{"formula": "Cu3In2AlO6 (copper indium aluminum oxide)", "sg": "#12", "case": "(100)-oriented surface, 7.1 Å thick layer", "xc": "GGA-PBE", "electron affinity (EA) [eV]": 5.4}
{"formula": "intermetallic Co2PtNiAl4", "sg": "#123", "xc": "GGA-PBEsol", "DOS near E_F (about ±0.2 eV) [states/eV per atom]": 0.435, "isotropic shear modulus μ (Hill approximation) [GPa]": 88.68, "Hill Young's modulus E_H [GPa]": 230.4, "C11 [GPa]": 305.3, "C12 [GPa]": 110.2, "C13 [GPa]": 165.3}
{"formula": "NiSbS", "sg": "P213", "case": "(001) surface, 8.8 Å film", "xc": "LDA", "electron work function [eV]": 4.8}
{"formula": "aluminum(110) surface", "sg": "#225", "case": "12.8 Å thick layer", "xc": "GGA-PBEsol", "E_surf [J m-2]": 1.2, "expt.": "Al (fcc, Fm-3m): mean surface energy 1.1 J/m²"}
{"formula": "In2GaAlAs4 (indium gallium aluminum arsenide)", "sg": "#82", "case": "Si_Al, 1 out of 4", "xc": "GGA-PBEsol", "unit-cell parameter a [Å]": 5.910, "cell parameter along the c axis [Å]": 11.65, "mean dopant-site bond length (CN = 4) [Å]": 2.407, "ΔV/V (per-atom volumes) [%]": 0.469}
{"formula": "InGaN2 (indium gallium nitride)", "sg": "#31", "case": "(100)-oriented surface, 5.0 Å thick layer", "xc": "PET-MAD-S 1.6 (machine-learned potential)", "E_surf [J m-2]": 1.6}
{"formula": "Ti2GeNi3", "sg": "#5", "xc": "BLYP", "DOS near E_F (about ±0.4 eV) [states/eV per atom]": 0.754}
{"formula": "Ge3AsP2", "case": "sheet", "xc": "revPBE", "formation energy per atom [eV per atom]": 0.0}
{"formula": "In4GaAs4Sb(11-20) surface", "sg": "#160", "case": "6.5 Å thick layer", "xc": "GGA-PBE", "ionization energy [eV]": 4.8}
{"formula": "CuHFCl", "sg": "R3m", "case": "Pb substituting for Cu, under -1% of biaxial strain in the (0001) plane (on the ordered crystal's own axes), 1 in 8", "xc": "PBE+D3", "remark": "doubtful: the moment doesn't fit the electron count, so bands are partly filled on this k-mesh", "total spin magnetic moment of the cell [μ_B]": 0.778, "largest atomic spin magnetic moment [μ_B]": 0.622}
{"formula": "Zn2SSe(11-20) surface", "sg": "#160", "case": "5.8 Å thick layer", "xc": "HSEsol", "ionization energy [eV]": 6.5}
{"formula": "beta-GaAlO3(100) surface", "case": "11.8 Å thick layer", "xc": "GGA-PBE", "E_surf [J m-2]": 0.6}